Computed values

Crystal & Symmetry & Case & Method & Remark & Result \\
\hline
tetragonal CaC4O4 & #141 & neutral O monovacancy, simulation box of 36 atoms & DSH & - & calculated widest DOS gap near the Fermi level E_F 5.200 eV; calculated gap between the highest occupied and lowest unoccupied levels 5.200 eV \\
tetragonal Zr2N2O & #139 & neutral native Zr interstitial, simulation box of 25 atoms & HISS & doubtful: the moment doesn't fit the electron count, so bands are partly filled on this k-mesh & calculated widest DOS gap near the Fermi level E_F 2.158 eV; calculated gap between the highest occupied and lowest unoccupied levels 0.000 eV; total spin magnetic moment of the cell 1.5 Bohr magnetons; largest single-site spin moment (m_max) 0.452 Bohr magnetons \\
delafossite CuAlO2 & #166 & Zn dopant on an Al site, 1 of 7 replaced & HSE06 & - & calculated widest DOS gap near the Fermi level E_F 2.643 eV; calculated gap between the highest occupied and lowest unoccupied levels 0.000 eV; total spin magnetic moment of the cell 1 Bohr magnetons; largest single-site spin moment (m_max) 0.181 Bohr magnetons \\
triclinic Pb7SnS6Se2 & #2 & neutral O interstitial defect, simulation box of 32 atoms & HSE06 & - & calculated widest DOS gap near the Fermi level E_F 0.711 eV; calculated gap between the highest occupied and lowest unoccupied levels 0.711 eV \\